Formula; Space group; System; Functional; Remark; Result; lab value
Mn3V4GdO12; #204; neutral point defect v_V, 40-atom cell; PBEsol; -; "average outward relaxation of the first-neighbor shell around the defect 0.138 Å; maximum change in position of a host atom 0.360 Å"; -
GaIr8Nb2Y4Si5; #35; far pair; r2SCAN; -; minimum distance between the two gallium atoms 5.805 Å; -
Ni2Cu4Sc5Mg; #8; -; HSEsol; -; electronic density of states near the Fermi level (within about 0.4 eV) 0.523 states/eV per atom; -
GeSiO4 (010) surface; #65; 6.1 Å film; HSEsol; -; theoretical electronic band gap 4.58 eV; -
GaZnSr (11-20) surface; #194; 9.1 Å film; r2SCAN; -; theoretical electronic band gap 0.00 eV; -
TiIn; Pmma; -; HSEsol; -; electronic density of states near the Fermi level (within about 0.2 eV) 0.673 states/eV per atom; -
Au2Sc3Mg (101) surface; #123; 13.0 Å film; MS-B86bl; -; vacuum work function 3.57 eV; -
SrSiO3 (strontium metasilicate); #166; -; SevenNet-l3i5+D3(BJ) (machine-learned potential); -; ΔEf -2.93 eV per atom; SrSiO3 (C2/c): formation enthalpy = -1633.9 kJ/mol, or -3.3868 eV/atom (298 K)
Pd3Pt2; #139; neutral point defect V_Pd (next to 8 Pd and 4 Pt), 25-atom cell, Pd-rich; r2SCAN; -; formation energy 1.17 eV; -
rhombohedral NiLaO3; -; -; LDA; -; electronic density of states near the Fermi level (within about 0.4 eV) 0.485 states/eV per atom; -
InGeTe3; #162; -; SG4; doubtful; "average high-frequency dielectric constant 14.80; n_avg (long-wavelength limit, mean over directions) 3.847"; -
Rb2CrCl4 (dirubidium chromium tetrachloride); #139; (100)-oriented surface, 9.9 Å film; HSE06; doubtful: it includes the strain energy of another functional's geometry; surface formation energy 0.14 J/m²; -